Simulation summary

ordered Hg0.5Zn0.5S (Pmc21) / r²SCAN / rms displacement u_rms of S along [100] at T = 298 K: 0.113 angstrom / root-mean-square displacement of sulfur atoms along b at 298 K: 0.121 angstrom / root mean square atomic displacement (S, ∥ c, 298 K): 0.117 angstrom
Na2MgPb (P63/mmc) / r²SCAN (remark: without LO-TO splitting) / top zone-centre optical mode: 225 1/cm
NASICON-type NaZr2(PO4)3, holes / HSE06 with spin–orbit coupling / Seebeck coefficient at 600 K and a carrier concentration of 1e+18 cm⁻³: 684 μV/K / Seebeck coefficient at 600 K and a carrier concentration of 1e+19 cm⁻³: 486 μV/K / Seebeck coefficient at 600 K and a carrier concentration of 1e+20 cm⁻³: 290 μV/K / Seebeck coefficient at 600 K and a carrier concentration of 1e+21 cm⁻³: 104 μV/K
MnVO4 (Imma) / r²SCAN+U and HSE06 / static k value: 36.6
Sb2Te2S (R-3m) / HSE06 with spin–orbit coupling / undoped conductivity σ along lattice vector a divided by scattering time τ at 300 K: 0.018 ×10¹⁸ per Ω m s / undoped conductivity σ along lattice vector a divided by scattering time τ at 600 K: 0.25 ×10¹⁸ per Ω m s / undoped conductivity σ along lattice vector a divided by scattering time τ at 900 K: 0.93 ×10¹⁸ per Ω m s / intrinsic electrical conductivity in the c direction divided by the relaxation time at 300 K: 0.0086 ×10¹⁸ per Ω m s / intrinsic electrical conductivity in the c direction divided by the relaxation time at 600 K: 0.10 ×10¹⁸ per Ω m s / intrinsic electrical conductivity in the c direction divided by the relaxation time at 900 K: 0.35 ×10¹⁸ per Ω m s
delafossite CuRhO2 (R-3m), at 300 K / r²SCAN / a-axis lattice thermal conductivity: 81 W/(m·K) / phonon thermal conductivity along b: 81 W/(m·K) / lattice thermal conductivity along the c axis: 82 W/(m·K)
alpha-GeSe (Pnma) / r²SCAN with spin–orbit coupling (remark: The undoped crystal's own electrons and holes change the coefficient by 10 μV/K or more up to 10¹⁸ per cm³ at 900 K, and the second set's often at heavier doping and lower temperature too. Those values hang on the gap, and on giving electrons and holes the same relaxation time. r2SCAN usually makes a gap too narrow. HSE06 gives these bands a gap of 1.34 eV) / undoped conductivity σ along lattice vector a divided by scattering time τ at 600 K: 0.00091 ×10¹⁸ per Ω m s / undoped conductivity σ along lattice vector a divided by scattering time τ at 900 K: 0.047 ×10¹⁸ per Ω m s / conductivity-to-relaxation-time ratio (undoped, b direction, 600 K): 0.00019 ×10¹⁸ per Ω m s / conductivity-to-relaxation-time ratio (undoped, b direction, 900 K): 0.013 ×10¹⁸ per Ω m s / intrinsic electrical conductivity in the c direction divided by the relaxation time at 600 K: 0.00024 ×10¹⁸ per Ω m s / intrinsic electrical conductivity in the c direction divided by the relaxation time at 900 K: 0.017 ×10¹⁸ per Ω m s
Ti2Rh (I4/mmm) / r²SCAN / shortest Ti–Rh bond length: 2.68 angstrom
YAsO3 (R3m) / HSE06 / ε_inf: 3.08 / refractive index: 1.76 / Δn: 0.074 / R (below E_g): 0.075 / α_e: 8.51 Å³ per formula unit
SrCuScSeS2 (Cmcm) / r²SCAN / frequency of the strongest IR mode: 185 1/cm / I_IR of the strongest band: 937 km/mol / total infrared intensity: 2661 km/mol / highest polar longitudinal optical phonon frequency: 327 1/cm
Mg2SnSe4 (Pnma) / r²SCAN+rVV10 / formation energy relative to the convex hull: 11 meV per atom / E_coh: 3.58 eV atom⁻¹ / mass density: 4.59 g/cc / formation energy with SOC: -1.019 eV atom⁻¹
Hf2TiO6 (P42/mnm) / r²SCAN / highest polar longitudinal optical phonon frequency: 753 1/cm